MgRuB (space group P6_222, #180); r2SCAN+rVV10; formation energy from the elements -0.08 eV per atom
Sc2Co3Ru (space group P6_3/mmc, #194), (0001) surface; r²SCAN; r2SCAN E_ads(H2O, molecular) -1.03 eV
Al48ZrGe11O96 (space group C2/m, #12); r²SCAN; formation energy from the elements -2.98 eV per atom
trinickel boride (Ni3B) (space group Pnma, #62), NM calculation; r²SCAN; volumetric mass density 8.48 g/cc; cohesive energy of the solid 5.28 eV per atom; electronic density of states at the Fermi level N(E_F) 0.65 per eV per atom [measured: Ni3B (Pnma): density 8.17 g/cm³ (298 K)]
Pt7Al (space group Fm-3m, #225); r²SCAN; bulk elastic modulus 258 GPa
BaMg2O3 (space group P-3m1, #164); r²SCAN; volumetric mass density 5.09 g/cc; decomposition energy ΔE_d (compound minus competing phases) 331 meV/atom; cohesive energy of the solid 4.90 eV per atom
Sc24In7SbS48 (space group R3, #146); r2SCANh; calculated band gap in the presence of spin-orbit coupling 1.84 eV; volumetric mass density 3.43 g/cc; decomposition energy ΔE_d (compound minus competing phases) 48 meV/atom
Y3Zn3Al2 (space group Cmcm, #63), (010) surface; RPBE; RPBE ΔE_ads(*C) 1.64 eV
Pd7Se4 (space group P21212), (101) surface; r²SCAN (remark: perhaps lowered by a distortion); surface energy per unit area 0.87 J m⁻²
FeNiAs4 (space group P2_1/c, #14), (010) surface; r²SCAN; surface energy per unit area 1.16 J m⁻²
Sc6Ga2N (space group Fm-3m, #225), (311) surface; r²SCAN; work function 3.39 eV
Sc3Ir2Ge3 (space group Cmcm, #63); r²SCAN; bulk elastic modulus 133 GPa